DFT results

amorphous oxide with a metal composition of In:Ga:Zn = 5:1:6, Zn atom (bonded to 4 O; 3.15 Å from the defect) at an O vacancy holding one H (charge -1; as H on metal; the missing O was bonded to 3 In and 1 Zn; nearest metals Zn at 1.7 Å, In at 1.9 Å, In at 2.7 Å, Zn at 3.1 Å and In at 3.2 Å) by DFT-r2SCAN (remark: not checked against measurements; a learned potential made the glass; metals trap two of the electrons, and in HSE06 such forms are almost never as stable as charge +1; without the cell's charged background, about 0.2 eV higher per unit of positive charge; with the core hole its sign may differ) → initial-state Zn 1s core-level binding energy shift relative to the Zn average in the defect-free film 0.04 eV, Zn 1s binding energy shift in the initial-state approximation, relative to the same atom without the defect -0.03 eV
beta-gallia (C2/m), Hf on the Ga site paired with Zn on the Ga site, Ga site (6 × O, 1.94–2.07 Å), q = 0 by DFT-r2SCAN (remark: such values missed their lab check) → O 1s EB(defective) − EB(pristine) in the initial-state picture for an atom 3.3 Å from the defect centre -0.48 eV, initial-state O 1s core-level binding-energy shift relative to the perfect crystal (single atom 3.4 Å from the defect center, lower value of the 2 inequivalent sites at that distance) -0.37 eV, O 1s BE shift vs. defect-free bulk in the initial-state approximation (single atom 3.4 Å from the defect centre, higher-valued of 2 environments at this distance) 0.24 eV, O 1s EB(defective) − EB(pristine) in the initial-state picture for an atom 3.5 Å from the defect centre 0.06 eV
elemental silicon-I, substitutional Sn paired with Cu in an interstitial position, charge 0, spin 1/2, about C2v symmetry, nucleus: Si with 4 Si at 2.35 to 2.36 Å, 4.8 Å from the atom with the most spin, mean of 2 alike by PBEsol on HSE06 geometries (remark: probably depends on the cell's size) → spin density integrated over the atom's Voronoi cell 0.028 electrons
α-aluminium oxide (R-3c), F on the O site paired with an O vacancy defect, overall spin moment 0 μB when the defect charge is +3, 1 μB when it is +2, metastable arrangement when it is +3 by HISS (remark: the pair isn't bound at some charges; such values missed their lab check) → photoluminescence linewidth at 0 K for recombination of a conduction-band electron with the defect in charge state +3 0.78 eV, luminescence band width at 0 K for capture of a hole by the defect with charge +2 0.79 eV
wurtzite gallium mononitride (P6_3mc), Fe on the Ga site paired with a Ga vacancy defect, spin magnetic moments of 5 and 6 μB in charge states -1 and -2, respectively by HISS + one-dimensional multiphonon theory with HSE06 coupling (remark: may be a broken-symmetry spin state; the spin is unsure; the carrier's state changes on the way, so the curve is extrapolated; from an extrapolated curve; such values missed their lab check badly, and real capture can be far faster) → σn(T = 300 K) for direct multiphonon capture of an electron at a defect of charge -1 7e-24 cm²
hydrolysis of the Si–N linkage of the SiF2-NH moiety in a ring-shaped silicon nitride model cluster, SiF2NH(SiH2NH)3, in water with H3O⁺ acting as the acid, associative pathway, 3 additional explicit waters, etchant concentration 1 mol/L by ωB97M-V/C-PCM//B3LYP-D4 (remark: this method missed its lab check) → Gibbs energy change ΔG for forming the prereaction complex from the separated reactants at 25 °C 31.9 kJ/mol, ΔG of TS1 for Si-O bond formation at 25 °C with respect to the separate reactants 48.1 kJ/mol, relative free energy ΔG of the adduct IM1 at 25 °C (separated reactants taken as zero) 19.6 kJ/mol, relative Gibbs energy of the adduct INT2 (25 °C, separated reactants as zero) 8.2 kJ/mol, Gibbs free energy change from the isolated reactants to transition state 3 (silicon–nitrogen bond scission) at 25 °C 24.3 kJ/mol, relative Gibbs energy of the post-reaction complex (25 °C, separated reactants as zero) -51.8 kJ/mol
monoclinic ZrO2 (P21/c), Cl on O's site, on the O site with 3 Zr neighbours at a mean 2.09 Å, net spin 1 μB at charge +2 and 0 μB at charge +1 by DFT-r2SCAN (remark: one charge is never the lowest (negative U); one charge would lose its carrier to a band; such values missed their lab check) → energy of the effective phonon mode at charge +2, 1D configuration coordinate for the +2/+1 transition 23 meV, structural relaxation energy of the q = +1 state from the atomic positions of the q = +2 state 1.02 eV, Huang–Rhys factor for lattice relaxation after the charge-state change +2 → +1, evaluated in charge state +1 27, energy of the effective phonon mode at charge +1, 1D configuration coordinate for the +2/+1 transition 31 meV, photoluminescence linewidth at 0 K for recombination of a conduction-band electron with the defect in charge state +2 0.54 eV
interstitial O near the interface of nitrided SiO2 on Si(110), 0.4 Å into the amorphous SiO2 from interface 2, bonded to 2 Si at charge 0 by HISS (remark: one site in one model; shallow levels aren't counted; the defect moves or rebonds away from this site) → q for all EF within the Si band gap 0.00 e